Simulation summary

1. ordered HgS0.25Se0.75 [R3m]: HSE06 calculated band gap 0.0 eV
2. Ba3Y4O9 [R-3]: PBEsol lowest optical phonon at the zone centre (negative if imaginary) -144.2 cm⁻¹, mean electronic relative permittivity 4.293, long-wavelength refractive index (mean over directions) 2.072, birefringence (extraordinary less ordinary index) 0.035
3. Mg3ZnHg2O6 [Pm]: HSE06 formation energy -1.7 eV per atom
4. Y3Se2SF3 [R32]: SevenNet-l3i5 (machine-learned potential) transverse speed of sound in a polycrystal 2.775 km/s, elastic Debye temperature 352.8 K
5. Fe5Al2 [R-3m]: HSE06 net magnetic moment 2.0 μB per atom
6. FeCoAl2 [Fm-3m], under 15 GPa pressure: PBEsol elastic constant C44 185.2 GPa, Poisson's ratio (Hill average) 0.249, longitudinal speed of sound in a polycrystal 8.369 km/s, transverse speed of sound in a polycrystal 4.840 km/s, elastic Debye temperature 728.0 K
7. MnFe2Ni [I4/mmm]: MEAM (force field) volume 12 Å³ per atom
8. Ta2Mo [P-3m1]: HSE06 bulk modulus 231 GPa